Calculated properties

DFT (r2SCAN) gives Sb4 Te3 [R-3m] an elastic constant C44 of 21.45 GPa, a Poisson's ratio (Hill average) of 0.238, a longitudinal speed of sound in a polycrystal of 2.812 km/s, a transverse speed of sound in a polycrystal of 1.649 km/s and an elastic Debye temperature of 169.4 K.